Computed values

transition-state theory on HSE06-D3(BJ)//r²SCAN+rVV10 gives the reaction [C4H9O3P]H* + Ru(EtCp)(dmpd) → [C4H9O3P]Ru(EtCp)* + Hdmpd (Ru(EtCp)(dmpd) = (2,4-dimethylpentadienyl)(ethylcyclopentadienyl)ruthenium) at a full inhibitor layer of butylphosphonic acid (bound by BuPO3H2 + OH* → PC4H10O3* + H2O; 0.7 per nm²) on methylated amorphous SiO2 (a model of SiOCH), with 2.8 Si-CH3 and 1.4 OH per nm² (1.45 nm² cell, gas at 10 Pa) (remark: not checked against measurements; one patch of a glass that a learned potential made; the slab may have a lower form; with estimated vibrations) an Arrhenius activation energy for desorption of the gaseous product at 250 °C of 0.71 eV and a lg(k$_{des}$/s⁻¹) for gaseous product desorption, T = 250 °C of 12.9.

ωB97M-V without VV10//ωB97X-D3(BJ) gives gaseous CH2CN (name: cyanomethyl radical) (remark: not checked against measurements) an isotropic static electronic polarizability of 4.53 Å³.

r²SCAN+SOC + Boltzmann transport gives D019 MoIr$_{3}$ (remark: the same calculation in r2SCAN missed its lab check) a λ$_{a}$ at 295 K, electron mean free path from (ρλ)_a/ρ$_{ph}$,a of 5.83 nm, an EMFP at 295 K, ∥ c (ρλ product / phonon-limited resistivity) of 5.34 nm, an electron mean free path along [100], weighted by contribution to the current, at 295 K of 6.45 nm and an electron mean free path along [001], weighted by contribution to the current, at 295 K of 6.35 nm.

HSE06 on r²SCAN+rVV10 geometries gives 4L WSe$_{2}$ with the stacking sequence AbA-CaC-AcA-CaC (stacking sequence read from the bottom up, capital letters denote anions) (remark: not checked against measurements) a calculated bandgap of 1.65 eV.

B2GP-PLYP-D3(BJ)//ωB97X-D3(BJ) predicts that the reaction HOCH$_{2}$CH$_{2}$OH(g) + e⁻ → HOCHCH$_{2}$OH⁺(g) + H(g) + 2e⁻ (parent molecule: ethylene glycol) (remark: this method's mean absolute error is over its lab check's limit) has a minimum energy thermochemically required for the reaction at 0 K of 10.53 eV.

harmonic transition-state theory on rev-vdW-DF2 gives *Co(CH$_{2}$CHCH$_{2}$)(CO)$_{3}$ → *Co(CO)$_{3}$ + *CH$_{2}$CHCH$_{2}$ on the Si-terminated (111) facet of CoSi$_{2}$ (remark: this method missed its lab check on barriers; DFT didn't follow the whole path) a log10 of the reverse rate coefficient in s⁻¹ per surface site at 300 °C, for unit coverages of the reacting species of -8.5 and a log10 of the reaction probability per gas-surface collision at 300 °C of -7.7.

optB88-vdW//rev-vdW-DF2 gives Si adatom on the Ru(0001) surface with an initial Si areal density of 15.7 nm⁻² (cell cross-section 1.02 nm^2) (remark: the same calculation in rev-vdW-DF2 missed its lab check on clean surfaces; the layer is metastable) a reaction energy of formation from gaseous SiH$_{4}$ and gaseous H$_{2}$ of -0.38 eV and a change in adsorbate binding energy from the clean surface (positive = weakened, negative = strengthened) of 0.76 eV.

optB88-vdW//r²SCAN+rVV10 gives MoO2Cl2 adsorbed on a full inhibitor layer of (dimethylamino)trimethylsilane (bound by SiMe3(NMe2) + H* → SiC3H9* + C2H7N; 3.4 per nm²) on Si(100)-(2×1), with one OH and one H on each dimer, and every OH on the same side of the row (1.18 nm² cell) (remark: not checked against measurements) a molecular E$_{ads}$, negative for exothermic adsorption of -0.44 eV.

HSE06 on r²SCAN geometries predicts that an O atom (bonded to 3 In and 1 Zn; 2.80 Å from the defect) at interstitial H (charge -1; as H on metal; nearest metals Zn at 1.7 Å, In at 2.0 Å, Zn at 2.7 Å, In at 2.8 Å and In at 3.2 Å) in amorphous In-Zn-O with In:Zn = 2:1 (remark: such values missed their lab check; a learned potential made the glass; usually not the lowest form at this charge) has a ¹⁷O quadrupolar coupling constant C_Q of -2.12 MHz.

r²SCAN+rVV10 predicts that the reaction SnCl4(g) → SnCl3* + Cl* (dissociative adsorption) at the two atoms of one dimer (bare Ge and bare Ge) on otherwise H-covered Si(001)-2×1 (2.36 nm² cell) has a new Sn-Ge bond length in the product of 2.61 Å and a new Cl-Ge bond length in the product of 2.18 Å.

r²SCAN+rVV10 predicts that the reaction tBuCOOH → O2CtBu* + H* (by O-H scission; tBuCOOH = pivalic acid) on amorphous Al$_{2}$O$_{3}$ surface bearing 7.2 OH groups per nm² (simulation cell cross-section 1.11 nm²) (remark: not checked against measurements; one patch of a glass that a learned potential made; the slab has a lower form) has a ΔE, separated reactants → adsorbed products, annealed surface of -1.62 eV.

ωB97M-V//ωB97X-D3(BJ) gives gaseous MoF5 (name: molybdenum pentafluoride) an E(cation, optimized) − E(cation, neutral geometry) of -0.44 eV and a ΔE$_{relax}$ (anion, neutral geometry → anion geometry) of -0.65 eV.

hybrid DFT (HSE06) predicts that interstitial N in wurtzite GaN [P6$_{3}$mc, No. 186] (charge +1, spin 1, about Cs symmetry, nucleus: Ga with 4 N at 1.90 to 1.96 Å, 1.96 Å from the atom with the most spin, mean of 3 alike) has a C$_{Q}$(⁶⁹Ga) of 46.6 MHz, an asymmetry parameter η of 0.17, a net spin within the atom's Voronoi cell of 0.033 electrons, a PAW-sphere s spin population of the atom of 0.005 electrons, a p-projected spin magnetization within the atom's PAW sphere of 0.024 electrons and a d-projected spin magnetization within the atom's PAW sphere of 0.014 electrons.

RPBE//rev-vdW-DF2 predicts that dissociation of adsorbed SiCl$_{4}$ into SiCl$_{3}$* and Cl* on Si-terminated Mo$_{3}$Si(110) (remark: DFT didn't follow the whole path) has a TS energy vs. gas-phase reactant of 0.92 eV.

PBEsol on r²SCAN+rVV10 geometries gives substitutional La on the Al site at the 180° domain wall lying in the (21$\bar{3}$0) plane of wurtzite AlN (IDB* wall with one kink per 2.5 unit cells, moving by kink propagation, q = 0, wall area per defect 82 Å²) (remark: not checked against measurements; a deeper place may be missing) a binding energy of the defect to the domain wall, positive for attraction of 0.064 eV.

r²SCAN with semicore states predicts that an O atom (bonded to 1 Ga and 2 Zn at 1.83 to 1.94 Å) in amorphous Ga-Zn-O with Ga:Zn = 1:5 (non-defective cell, melt-quench realization 1) (remark: such values missed their lab check; a learned potential made the glass) has a ¹⁷O quadrupolar coupling constant C_Q of 5.26 MHz.

ωB97M-V//ωB97X-D3(BJ) predicts that the gas-phase dissociation SnH3(iPr)⁻ → SnH2(iPr)⁻ + H (remark: not checked against measurements; the ion is at best metastable) has an energy change on dissociation at 0 K of 0.88 eV.

r²SCAN+rVV10 gives wurtzite AlN co-doped with Li (16.7% of cation sites) and Ta (16.7% of cation sites) (fully relaxed, single Al$_{32}$Li$_{8}$Ta$_{8}$N$_{48}$ SQS) (remark: the same calculation in HSE06 missed its lab check) a calculated bandgap (counting any defect levels) of 0.99 eV.

LAK on r²SCAN geometries gives an In atom (with a share of the trapped electrons; neighbours O at 2.14, 2.18, 2.26 and 2.56 Å; nearest metal Ga at 2.63 Å; 1.39 Å from the defect) at an O vacancy (charge 0; the missing O was bonded to 1 In and 2 Ga; nearest metals In at 1.4 Å, Ga at 2.0 Å, Ga at 2.5 Å, Zn at 3.5 Å and Ga at 3.5 Å) in amorphous 2:3:1 indium-gallium-zinc oxide (remark: such values missed their lab check, which had only other elements; a learned potential made the glass) a ¹¹⁵In NMR quadrupolar coupling parameter C_Q of 340 MHz and an electric field gradient asymmetry parameter of 0.68.

RPBE on r²SCAN+rVV10 geometries predicts that a tetragonal PbTiO$_{3}$(001) film (space group P4mm) between two short-circuited IrO$_{2}$-terminated SrIrO$_{3}$(001) electrodes (ferroelectric thickness 17 cation layers, PbO terminal planes, cubic perovskite SrIrO$_{3}$ contacts strained to match the film, ideally abrupt interfaces, one domain) (remark: the same calculation in HSE06 missed its lab check; a band edge is near the Fermi level in r2SCAN+rVV10, so carriers may spill into the film) has an electron injection barrier at the electrode from which the polarization points away of 0.98 eV, an n-type SBH (polarization into the interface) of -0.04 eV, a hole barrier height for polarization directed away from the interface of 0.76 eV and a hole Schottky barrier height with polarization pointing toward the interface of 1.78 eV.

transition-state theory on optB88-vdW//r²SCAN+rVV10 gives (cyclopentadienyl)tris(dimethylamido)hafnium adsorbed on a full inhibitor layer of HCOOH (bound by HCOOH + OH* → CHO2* + H2O; 6.7 per nm²), less one molecule per cell, on amorphous HfO2 with 6.7 OH per nm² (1.19 nm² cell) (remark: not checked against measurements; one patch of a glass that a learned potential made; with estimated vibrations) an Arrhenius E$_{a}$ for molecular desorption at 250 °C of 1.14 eV, a log10(k$_{des}$/s⁻¹) for molecular desorption at 150 °C of 5.5, a log10(k$_{des}$/s⁻¹) for molecular desorption at 250 °C of 8.2 and a log10(k$_{des}$/s⁻¹) for molecular desorption at 350 °C of 9.9.

r²SCAN+rVV10//rev-vdW-DF2 predicts that Ti(cyclo[CCHCHCHCHCH])(C6H6) adsorbed on Si-terminated TiSi(210) (axes b < c < a) (remark: the same calculation in rev-vdW-DF2 missed its lab check) has a formation energy E$_{f}$ with respect to solid titanium and gaseous CH$_{4}$ and H$_{2}$ of 12.92 eV.

scalar-relativistic r²SCAN gives a free pair of neutral carbon and iodine atoms (lowest unrestricted SCF solution located) a ⟨S²⟩ at 0.2 Å of 0.75, a ⟨S²⟩ at 0.25 Å of 0.76, a ⟨S²⟩ at 0.3 Å of 0.76, a ⟨S²⟩ at 0.35 Å of 0.76, a ⟨S²⟩ at 0.4 Å of 3.75 and a ⟨S²⟩ at 0.45 Å of 3.75.

ωB97M-V/C-PCM//B3LYP-D4 predicts that the reaction of HF with SiF$_{2}$(GeH$_{3}$)$_{2}$ in water to give SiF$_{3}$(GeH$_{3}$) and GeH$_{4}$ (1 M undissociated species in pure water, implicit solvent only) (remark: checked against only a few measurements) has a Gibbs free energy of reaction at 25 °C of -141.5 kJ mol⁻¹.